Calculated properties

HSE06@PBE predicts that tetragonal ordered In0.5Ga0.5P0.5As0.5 (#115) (ε_biax = -3.6% in the (110) plane, all other strains zero) has a calculated bandgap energy of 1.3 eV.
PW91 gives RhCo2 (P-3m1) a calculated bandgap energy of 0.0 eV.
HSE06@PBE gives rhombohedral ordered InAl0.5Ga0.5S3 (#146) a calculated bandgap energy of 1.9 eV.
BLYP predicts that trigonal ordered AlP0.5As0.5 (#156) ((0001)-plane biaxial strain: +0.75%) has a calculated bandgap energy of 1.7 eV.